First-principles data

Task: estimate the r2SCAN meta-GGA result for Al₅CoNb [P4/mmm, tetragonal].
Answer: mean atomic volume 15.2 Å³ per atom

Q: What does r2SCAN+rVV10 give for La₄BBr₅ [C2/m, monoclinic]?
A: The mean atomic volume is 31.8 Å³ per atom.

Q: What does r2SCAN meta-GGA give for W₂Y₅C₇ [Cmmm, orthorhombic]?
A: The mean atomic volume is 14.6 Å³ per atom.

Q: What does r2SCAN+rVV10 give for C₁₃H₁₄N₂O₄S₂ [P2₁, monoclinic]?
A: The mean atomic volume is 9.6 Å³ per atom.

Task: estimate the r2SCAN meta-GGA result for rhombohedral Fe₁₇Y₂N₃ [R-3m, rhombohedral].
Answer: mean atomic volume 12.5 Å³ per atom

Task: estimate the r2SCAN meta-GGA result for Ga₂Rh₄MnMg [P4/mmm, tetragonal].
Answer: mean atomic volume 13.8 Å³ per atom

Q: What does r2SCAN meta-GGA give for Ca2Au3Ga4Al [P-4m2]?
A: The mean atomic volume is 19.9 Å³ per atom.

Q: What does r2SCAN meta-GGA give for SnTiHfC [P-3m1, trigonal]?
A: The mean atomic volume is 16.1 Å³ per atom.

Q: What does r2SCAN meta-GGA give for Y8PtSe3S4 [R-3m]?
A: The mean atomic volume is 22.8 Å³ per atom.

Task: estimate the r2SCAN meta-GGA result for Al₃RuY₈ [P6₃mc, hexagonal].
Answer: mean atomic volume 26.4 Å³ per atom

Task: estimate the r2SCAN+U+rVV10 result for KSnVCl6 [P312].
Answer: mean atomic volume 28.8 Å³ per atom

Task: estimate the r2SCAN meta-GGA result for IrRh₂Te₆ [C2/m, monoclinic].
Answer: mean atomic volume 24.1 Å³ per atom

Q: What does r2SCAN+rVV10 give for ZrTlKS₃ [P2₁/m, monoclinic]?
A: The mean atomic volume is 25.0 Å³ per atom.

Task: estimate the r2SCAN meta-GGA result for BiInCoLa₄ [Cmcm, orthorhombic].
Answer: mean atomic volume 32.2 Å³ per atom

Q: What does r2SCAN meta-GGA give for HfTiCuAu [P4mm]?
A: The mean atomic volume is 16.7 Å³ per atom.

Q: What does r2SCAN meta-GGA give for Cr₂SeS₂ [Immm, orthorhombic]?
A: The mean atomic volume is 19.0 Å³ per atom.

Q: What does r2SCAN meta-GGA give for KTa₃O₁₂Te₂ [Pbcm, orthorhombic]?
A: The mean atomic volume is 14.4 Å³ per atom.

Q: What does r2SCAN+rVV10 give for PdN₂F₂ [C2/m, monoclinic]?
A: The mean atomic volume is 15.8 Å³ per atom.

Task: estimate the r2SCAN meta-GGA result for Pd2CuAu4 [C2/m].
Answer: mean atomic volume 15.9 Å³ per atom

Task: estimate the r2SCAN meta-GGA result for UCe₂Ca₃N₆ [C2/m, monoclinic].
Answer: mean atomic volume 15.6 Å³ per atom

Q: What does r2SCAN meta-GGA give for ZrCuRbS₃ [Cmcm, orthorhombic]?
A: The mean atomic volume is 22.7 Å³ per atom.

Task: estimate the r2SCAN+rVV10 result for UPb₂Ag₂S₆ [C2/m, monoclinic].
Answer: mean atomic volume 25.1 Å³ per atom

Q: What does r2SCAN meta-GGA give for Sr3GaHO4 [I4/mcm]?
A: The mean atomic volume is 14.4 Å³ per atom.

Q: What does r2SCAN meta-GGA give for AlNaSeS [Cc, monoclinic]?
A: The mean atomic volume is 24.3 Å³ per atom.

Q: What does r2SCAN meta-GGA give for In₂La [Imma, orthorhombic]?
A: The mean atomic volume is 28.4 Å³ per atom.

Q: What does r2SCAN+rVV10 give for NpAuI₅ [C2/c, monoclinic]?
A: The mean atomic volume is 41.5 Å³ per atom.

Q: What does r2SCAN meta-GGA give for AlV₁₂As₃ [Pmmm, orthorhombic]?
A: The mean atomic volume is 13.2 Å³ per atom.

Q: What does r2SCAN+rVV10 give for C₁₅H₁₇BrO₃S [P-1, triclinic]?
A: The mean atomic volume is 9.4 Å³ per atom.

Q: What does r2SCAN meta-GGA give for In₄Co₅Fe [P4/mmm, tetragonal]?
A: The mean atomic volume is 14.3 Å³ per atom.

Task: estimate the r2SCAN meta-GGA result for SrOsO4 [Pbcm].
Answer: mean atomic volume 12.5 Å³ per atom

Q: What does r2SCAN+U+rVV10 give for TiLiBr₄ [P2/m, monoclinic]?
A: The mean atomic volume is 25.7 Å³ per atom.

Q: What does r2SCAN meta-GGA give for Nb₃MgS₆ [P6₃22, hexagonal]?
A: The mean atomic volume is 18.9 Å³ per atom.